Simulation summary

| crystal | space group | system | functional | electron affinity [eV] |
|---|---|---|---|---|
| Cd2HgSe2Te (010) surface | #8 | d_slab = 8.8 Å | GGA-PBEsol | 4.35 |